Simulation summary

Calculations on Co₃Ti₂Y (P4/mmm, tetragonal) with MACE-MPA-0 (machine-learned potential) yield an atomic volume of 15.0 Å^3/atom.
Calculations on Cd₂Hg₃S₅ (R3m, rhombohedral) with r²SCAN yield a theoretical minimum vertical band gap of 0.314 eV.
With HSE06, we obtain for In5AlP5As (P3m1) a theoretical minimum vertical band gap of 1.334 eV.
With r²SCAN, we obtain for MgCu2TiSe4 (I-4) (remark: doubtful) a mh* (harmonic average over directions) of 1.141 m_e.
With HSE06, we obtain for BiInPd₄Sb₂ (P1, triclinic) (remark: doubtful: it includes the strain energy of another functional's geometry) an energy relative to the Imm2 ordering of -10.16 meV atom⁻¹.
Calculations on H₆Si₂Zn (P2₁/c, monoclinic) with rVV10 yield an atomic volume of 13.2 Å^3/atom.
With LDA, we obtain for AlMo₄Nb₈Ta₃ (Pm-3m, cubic) a R(589 nm) of 60.85 %, a real refractive index (589 nm) of 3.129, an imaginary refractive index (589 nm) of 3.862, a real refractive index (193 nm) of 0.876 and an imaginary refractive index (193 nm) of 2.733.
Calculations on Fe4IrPdSi2 (P-4m2) with HSE06 (remark: doubtful: it includes the strain energy of another functional's geometry) yield a formation energy per atom of -0.36 eV atom⁻¹.
With PET-MAD-S 1.6 (machine-learned potential), we obtain for Ag₂GaPd₄Zn (P4/mmm, tetragonal) (constrained to the Pd₄Ag₂ZnHg lattice) a single-crystal elastic constant C44 of 46.62 GPa, a ν_VRH of 0.323, a polycrystalline P-wave velocity of 3.691 km/s, a speed of sound (shear waves, polycrystal) of 1.888 km/s and a θD^el of 249.8 K.
With PBEsol+DMFT, we obtain for FeYZn₅ (P4/mmm, tetragonal) (remark: not the ground state) a maximum dynamically screened moment of a d shell in the paramagnetic state of 1.396 μ_B, a maximum equal-time d-shell moment of 2.025 μ_B and a mass enhancement m*/m of 2.479.
With PET-OMat-S (machine-learned potential), we obtain for Sn3Zn2Te5 (R-3m) a formation energy per atom of -0.24 eV atom⁻¹.
Calculations on MgO₃Sn (R32, rhombohedral) with GGA-PBEsol yield an atomic volume of 11.3 Å^3/atom.
With LDA, we obtain for HfPt₂SSe₅ (Cm, monoclinic) (remark: doubtful: it includes the strain energy of another functional's geometry) a formation energy per atom of -0.68 eV atom⁻¹.
With LDA, we obtain for Cr3GaHfSe8 (R3m) (spins 120° order) a theoretical minimum vertical band gap of 0.336 eV.
With GGA-PBEsol, we obtain for ZnHgGe2P3As (P1) a CBM effective mass of 0.04 m_e.
With vdW-DF, we obtain for Cd₃Te₄Zn (C2/m, monoclinic) an average DOS within approximately ±0.2 eV of the Fermi level of 0.229 states/eV per atom.
Calculations on Rh3Tl4 (R-3m) with r²SCAN yield a ρ_calc of 13.40 g/cm3, a mean distance to the closest neighbouring atom of 2.799 Å, a lattice parameter a of 4.658 Å, a c-axis lattice parameter of 22.28 Å and an average distance from the Tl site to its first coordination shell of 2.971 Å.
Calculations on TiFe4Zn (F-43m) (-0.8% biaxial strain in the (110) plane) with GGA-PBEsol (remark: doubtful) yield a magnetic moment per atom of 0.93 μB per atom.
With HSE06, we obtain for Au₄CrTa₇ (I4mm, tetragonal) an average DOS within approximately ±0.4 eV of the Fermi level of 0.406 states/eV per atom.
Calculations on MnO₆Sc₂V (R3, rhombohedral) with r2SCAN+rVV10 yield a highest spin magnetic moment among all atomic sites of 3.959 μ_B.
Calculations on Ag₂Bi₂CuFr₃ (P-1, triclinic) (P-1 atomic arrangement with 33% mixed pairs) with GGA-PBEsol yield a mh* (harmonic average over directions) of 0.541 m_e, a GH of 5.80 GPa, a VRH-averaged elastic modulus E of 15.59 GPa, an ω_max(Γ) of the simulation cell of 216.3 cm^-1, a total energy with respect to the C2/m configuration with 67% unlike-atom pairs of 0.009 meV atom⁻¹ and a ν_VRH of 0.345.
Calculations on In2AsSb (Cm) with MACE-MPA-0 (machine-learned potential) yield an atomic volume of 32.9 Å^3/atom.
Calculations on Co4PdCu (P-6) (+1.6% uniaxial strain along [11-20], other dimensions held) with SevenNet-l3i5 (machine-learned potential) yield an energy difference ΔE with respect to the unstrained lattice of 2.513 meV atom⁻¹ and a σ (uniaxial, tension positive) of 4.169 GPa.
Calculations on PdCu2F5 (C2/m) with SevenNet-l3i5 (machine-learned potential) yield an atomic volume of 15.0 Å^3/atom.